| Crystal | System | Theory | Remark | Result |
|---|---|---|---|---|
| interfacial Ru in Mo(110)/bcc Ta(110) matched in a coincidence cell | 1 solute per 0.63 nm², 9:8 surface unit cell match, twist angle 19.5°, Ta strain 1.1% and 1.1% | r²SCAN | not checked against measurements; an idealized interface, with no sites tried inside the Ta; an atom of the conductor has entered the other material | energy change on moving the solute from a substitutional site in bulk Mo to the most stable segregation site -1.31 eV |
| baddeleyite (ZrO$_{2}$) | pair made of an O vacancy and Ge incorporated on the Zr sublattice, charge -1, spin 1/2, on the O site with 3 Zr at a mean 2.09 Å, about C1 symmetry, nucleus: O with 1 Ge at 1.88 Å and 2 Zr at 2.05 to 2.16 Å, 1.88 Å from the atom with the most spin | DD-PBE0 on HSE06 geometries | - | ¹⁷O A$_{iso}$ -18.1 MHz; anisotropic ¹⁷O hyperfine coupling constant b (A∥ = a + 2b) -5.64 MHz; ¹⁷O quadrupolar coupling constant C$_{Q}$ -3.30 MHz; ∫(ρ↑ − ρ↓) dV over the atom's Voronoi cell 0.036 electrons |